Computed values

According to PET-OMat-S (machine-learned potential), cubic PtTi intermetallic (No. 198) has a shear modulus (Hill average) of 16.95 GPa, a Young's modulus (Hill average) of 49.10 GPa, an elastic constant C11 of 194.7 GPa, an elastic constant C12 of 143.0 GPa, an elastic constant C44 of 12.69 GPa and a Poisson's ratio (Hill average) of 0.449.
At the PBEsol level, trigonal La3YLu2O9 (lanthanum yttrium lutetium oxide) (No. 156) (+1% [0001] uniaxial strain) shows an energy relative to the unstrained cell of 0.390 meV/atom and a uniaxial stress, positive in tension of 1.046 GPa.
At the LDA level, tetragonal Nb2Ru3 intermetallic (No. 139) (using the V2Ru3 cell parameters) shows a computed band gap of 0.00 eV. As measured, unstrained Nb2Ru3 (phase not stated) has a band gap of 0 eV (a metal, no gap).
At the PET-OMAD-S (machine-learned potential) level, trigonal GaAlAsSb (No. 156) (remark: without LO-TO splitting) shows a highest zone-center phonon frequency of 343 cm⁻¹.
At the r2SCAN level, N-Nb2O5 (C2/m) (+1% biaxial strain in the (001) plane) shows a computed band gap of 2.05 eV. In experiments on unstrained Nb2O5 (phase not stated), the band gap is 3.4 eV (approximate).
At the HISS level, Lu2Cu2SrPbS6 (Amm2) (+1.5% uniaxial strain along [100]) shows a computed smallest direct gap of 3.119 eV and a hole mass (harmonic mean over directions) of 1.342 m_e.
At the HSE12 level, Li2AgAsSeS3 (Cm) shows a computed smallest direct gap of 3.129 eV.
According to PBEsol, wolframite NiWO4 (+4.5% [010] uniaxial strain, lateral dimensions fixed) (remark: doubtful) has a hole mass (harmonic mean over directions) of 1.065 m_e.
At the HSE12s level, cubic CuSn2 intermetallic (No. 225) shows a computed band gap of 0.00 eV.
According to r2SCAN, SrZnAsH (R-3m) has a mean electron effective mass of 0.40 electron masses.
According to HSE06, tetragonal Rh3NiAl4 intermetallic (No. 123) has a computed band gap of 0.00 eV.
At the revTPSS level, tetragonal HfTi5Sn4 intermetallic (No. 83) (under biaxial strain of +1.5% in the (001) plane, other dimensions fixed) shows a density of states within about 0.2 eV of the Fermi level of 0.941 states/eV per atom.